DFT results

According to r2SCAN, the (110) surface of lithium manganese palladium sulfide (LiMnPd$_{14}$S$_{16}$) (C2) (remark: may be polar) has a surface energy of 0.76 J/m².
According to r2SCAN, Hf$_{9}$Si$_{8}$N$_{16}$ (P31m) (no spin) has a formation energy of -1.40 eV per atom.